Computed values

Task: estimate the r²SCAN result for triclinic Mn8CrZr3 (No. 1).
Answer: unscreened plasma frequency 1.51 eV, vF,rms 1.49 ×10⁵ m/s, product of electrical resistivity ρ and carrier mean free path λ 34.8 ×10⁻¹⁶ Ω m², minimum plasma frequency 1.19 eV, Drude plasma energy (maximum over directions) 1.73 eV and resistivity–mean free path product along the best axis 27.7 ×10⁻¹⁶ Ω m²

Task: estimate the r²SCAN result for monoclinic Fe12Gd2P7 (No. 6).
Answer: C46 -2.3 GPa